DFT results

When TaMo5N9 (space group Cm) is calculated with DFT (r2SCAN), the cell volume per atom is 11.1 Å³ per atom. When Na4Mg2Sn6B9N9Se10S6 (space group P-6m2) is calculated with r²SCAN+rVV10, the shear elastic modulus is 27 GPa and the Young's modulus E is 69 GPa. When Zn15PtSn8O32 (space group C2/m) (no spin) is calculated with r²SCANh, the density is 6.74 g cm⁻³. When Zn9S8 (space group Imm2) is calculated with DFT (r2SCAN), the cell volume per atom is 19.5 Å³ per atom. We ran HSE06 with spin-orbit coupling where it matters, averaged at 300 K, over all directions on Mg2TeS (space group P-4m2) and found that its average effective mass of holes with the HSE06 hybrid functional is 0.67 m₀. We ran DFT (r2SCAN) on NiCu7Al6 (space group R-3m) and found that its incompressibility is 147 GPa. We ran DFT (r2SCAN) on KEuF4 (space group Pnma) and found that its formation energy per atom is -3.70 eV/atom. When SrMgTe2 (space group I4/mcm) is calculated with DD-r²SCANH with spin-orbit coupling, the bandgap difference (lowest direct − fundamental, DD-r2SCANH) is 0.00 eV.